Calculated properties

With r2SCAN, we obtain for NbPd6Sn in P4/mmm a stiffness matrix element C11 of 264 GPa, a stiffness matrix element C12 of 148 GPa, a stiffness matrix element C13 of 146 GPa, a stiffness matrix element C33 of 249 GPa, a stiffness matrix element C44 of 78.9 GPa and a stiffness matrix element C66 of 99.1 GPa. With r2SCAN, we obtain for orthorhombic Sc6CoPt5 in Cmmm a stiffness matrix element C44 of 58.7 GPa, a stiffness matrix element C55 of 59.6 GPa and a stiffness matrix element C66 of 42.0 GPa. Calculations on hexagonal Y8ZnIn3 in P63mc with r2SCAN yield a stiffness matrix element C11 of 89.7 GPa, a stiffness matrix element C12 of 49.8 GPa, a stiffness matrix element C13 of 34.7 GPa, a stiffness matrix element C33 of 85.3 GPa and a stiffness matrix element C44 of 34.6 GPa. With r2SCAN, we obtain for hexagonal La3RhPd2In3 in P-62m a stiffness matrix element C11 of 107 GPa, a stiffness matrix element C12 of 59.6 GPa, a stiffness matrix element C13 of 78.1 GPa, a stiffness matrix element C33 of 99.8 GPa and a stiffness matrix element C44 of 36.4 GPa. Calculations on U3F12·H2O in Cm with r²SCAN+U yield a stiffness matrix element C44 of 32.0 GPa, a stiffness matrix element C55 of 40.6 GPa, a stiffness matrix element C66 of 58.2 GPa, a stiffness matrix element C15 of -1.6 GPa, a stiffness matrix element C25 of 12.7 GPa and a stiffness matrix element C35 of 4.9 GPa. Calculations on orthorhombic ScNbO4 in Pnc2 with r2SCAN yield a stiffness matrix element C11 of 294 GPa, a stiffness matrix element C12 of 151 GPa, a stiffness matrix element C13 of 83.6 GPa, a stiffness matrix element C22 of 273 GPa, a stiffness matrix element C23 of 140 GPa and a stiffness matrix element C33 of 224 GPa. Calculations on Sr2(SO3)(SO4) in Cm with r2SCAN yield a stiffness matrix element C11 of 60.1 GPa, a stiffness matrix element C12 of 18.9 GPa, a stiffness matrix element C13 of 18.3 GPa, a stiffness matrix element C22 of 87.2 GPa, a stiffness matrix element C23 of 32.2 GPa and a stiffness matrix element C33 of 70.1 GPa. Calculations on tetragonal MnPd3Al4 in P4/mmm with r2SCAN yield a stiffness matrix element C11 of 187 GPa, a stiffness matrix element C12 of 114 GPa, a stiffness matrix element C13 of 127 GPa, a stiffness matrix element C33 of 174 GPa, a stiffness matrix element C44 of 97.9 GPa and a stiffness matrix element C66 of 93.4 GPa.